1. YScAl3N5 in Imm2: PBE (remark: doubtful: the cell and its end members may not have kept one structure) energy of mixing from YSc4N5 and YAl4N5 in the Immm structure 71.79 meV/atom